Simulation summary

At the PET-OMat-S (machine-learned potential) level, Hf2Zr5CN6 (space group Cm) shows a minimum optical phonon frequency ω_min at the Γ point (imaginary modes negative) of 103.5 cm-1.